According to r2SCAN+U, RaFeRuO6 in P312 has an ab-plane effective electron mass of 3.1 m₀.